Computed values

At the MS-B86bl level, a (11-20)-oriented surface of lanthanum palladium nickel antimonide (La2PdNiSb2) in #187 (9.0-Å-thick slab) shows a calculated smallest direct gap of 0.415 eV.
According to DFT-r2SCAN, a (1 1 0)-oriented surface of calcium aluminum germanide (Ca3Al2Ge4) in #12 (3.8-Å-thick slab) has a calculated smallest direct gap of 0.286 eV.
According to HISS, CaPS3 in #148 has a calculated smallest direct gap of 4.427 eV and a hole effective mass m_h* harmonically averaged over directions of 1.439 m₀.
According to DFT-r2SCAN, the (010) surface of BaAg2Te2 in Pnma (4.6 Å film) has a calculated smallest direct gap of 1.842 eV.
At the HISS+SOC level, the (001) surface of Na4InBr5 in I4/m (12.2 Å film) shows a calculated smallest direct gap of 4.340 eV.
According to DFT-PBEsol, a (1 0 0)-oriented surface of beryllium cadmium telluride (BeCd3Te4) in #121 (12.5-Å-thick slab) has a calculated smallest direct gap of 0.805 eV.
At the DFT-PBEsol level, the (11-20) surface of Pb4SnSeTe4 in R-3m (9.0 Å film) shows a calculated smallest direct gap of 0.739 eV.
At the HISS+SOC level, a (0 1 0)-oriented surface of mercury zinc sulfide (Hg3ZnS4) in #8 (10.1-Å-thick slab) shows a calculated smallest direct gap of 2.088 eV.
At the MS0 level, a sheet of gallium(I) chloride (GaCl) in #12 (3 monolayers) shows a calculated smallest direct gap of 1.079 eV.
At the DFT-HSE06 level, the (11-20) surface of Ga3AlPAs3 in P3m1 (9.9 Å film) shows a calculated smallest direct gap of 2.284 eV.
According to DFT-PBEsol, a (010) film of potassium sodium gallium arsenide (K2NaGaAs2) (thickness of about 7 Å, with substitution of the outermost K by Rb) has a calculated smallest direct gap of 0.665 eV.
At the DFT-HSE06 level, Ga4AlP4As in I-4m2 shows a calculated smallest direct gap of 2.110 eV.
According to HISS, a sheet of H3NaO2 in #61 (1 ML) has a calculated smallest direct gap of 6.667 eV.
At the MS-B86bl level, FH4Na5(1 0 0) in #12 (9.7-Å-thick slab) shows a calculated smallest direct gap of 2.930 eV.
According to GW (G0W0@r2SCAN), a (1 0 0)-oriented surface of sodium lithium telluride (NaLiTe) in #129 (9.0-Å-thick slab) has a calculated smallest direct gap of 3.965 eV.
According to HSE06+D3, a sheet of titanium tin selenide (TiSnSe4) in #13 (1 ML) has a calculated smallest direct gap of 1.089 eV.